Simulation summary

Ca/Nb co-doped tetragonal ZrO<sub>2</sub> (P42/nmc) with 6.25% Ca and 12.5% Nb on the cation sites, zero pressure, one Zr<sub>26</sub>Nb<sub>4</sub>Ca<sub>2</sub>O<sub>64</sub> SQS by DFT-HSE06 (remark: not checked against measurements; the tetragonal cell is distorted, and is tetragonal only on average; the cell is held, and may deform if free) -> tr(ε<sub>∞</sub>)/3 4.67
Si/Ti co-doped tetragonal HfO<sub>2</sub> (P42/nmc) with 6.25% Si and 6.25% Ti on the cation sites, zero pressure, one Hf<sub>28</sub>Si<sub>2</sub>Ti<sub>2</sub>O<sub>64</sub> SQS by DFT-PBEsol (remark: not checked against measurements; the tetragonal cell is distorted, and is tetragonal only on average; the cell is held, and may deform if free) -> tr(ε<sub>∞</sub>)/3 5.18
polar orthorhombic (Pca21) ZrO2 with Se on 3.12% of the anion sites, stress-free, Zr32O62Se2 cell by DFT-r2SCAN (remark: not checked against measurements) -> tr(ε<sub>∞</sub>)/3 5.36
t-HfO<sub>2</sub> (space group P42/nmc) co-doped with 3.12% Al and 3.12% Y on cation sites plus 1.56% compensating V_O per O site, zero pressure, one Hf<sub>30</sub>AlYO<sub>63</sub> SQS by DFT (LDA) (remark: not checked against measurements; the tetragonal cell is distorted, and is tetragonal only on average) -> tr(ε<sub>∞</sub>)/3 5.06